Crystal & Space group & Theory & Remark & Formation energy per atom [eV/atom] \\
\hline
Zr2Si4C3Ge3 & P3m1 & GGA-PBEsol & - & 0.08 \\
Sc2SbFeO6 & Cm & GGA-PBEsol & - & -2.26 \\
MoVN2 & P-6m2 & GGA-PBEsol & doubtful: it includes the strain energy of another functional's geometry & -1.05 \\
Mg4Ge2SnSiN8 & P1 & SevenNet-0+D3(BJ) (machine-learned potential) & - & -0.81 \\
SnGeS2 & P2_1/m & SCAN & doubtful: it includes the strain energy of another functional's geometry & -0.36 \\
Mo2WTaN4 & P3m1 & vdW-DF-C09 & doubtful: it includes the strain energy of another functional's geometry & -0.96 \\
Rb6ClBr5 & C2/m & r²SCAN & - & -2.08 \\
AsTaO4 & Pmn2_1 & rSCAN & doubtful: it includes the strain energy of another functional's geometry & -2.15 \\